Simulation summary

Q: What does RPBE give for ZrNbBSi in R3m?
A: The theoretical bandgap energy is 0.00 eV.

Q: What does PBE give for a neutral missing N atom (site 1 of 8) in ordered In0.5Al0.5N in P3m1, #156 (cell size N_atoms = 48)?
A: The mean radial displacement of the defect's first coordination shell (positive outward) is 0.106 Å and the largest displacement of a host atom is 0.169 Å.

Q: What does PBE give for Ta2NbCN2 in Amm2, #38?
A: The density of states within about 0.2 eV of the Fermi energy is 0.234 states/eV per atom, the Hill-averaged shear modulus G_H is 166.5 GPa, the modulus of elasticity (Hill average) is 419.3 GPa, the isotropic Poisson ratio (VRH) is 0.259, the longitudinal wave speed c_L in a polycrystal is 6.632 km s⁻¹ and the S-wave velocity of the polycrystalline material is 3.783 km s⁻¹.

Q: What does r2SCAN+rVV10 give for TiMoSe4 in P-6m2?
A: The density of states within about 0.4 eV of the Fermi energy is 0.266 states/eV per atom.

Task: estimate the LDA result for a Bi dopant on a Pt site in a sheet of platinum diselenide (x_Bi = 14.3%).
Answer: vacuum work function 5.26 eV

Q: What does rVV10 give for W2Ta2S3Te4Se in P3m1?
A: The formation energy is -0.42 eV atom⁻¹.

Q: What does PBEsol give for the CsCl-type LiPd (110) surface (slab thickness = 6.2 Å)?
A: The vacuum work function is 4.04 eV.

Q: What does PBE+D3(BJ) give for a 2D sheet of BiSbTe3 in R3m, #160 (3-layer slab) (remark: doubtful)?
A: The ionization potential is 4.77 eV.